Calculated properties

HSE06 hybrid DFT gives Cl4CuO2Rb2 [I4/mmm] a calculated band gap of 2.91 eV.
GW (G0W0@r2SCAN) predicts that AuInTi [F-43m] has a calculated band gap of 0.49 eV.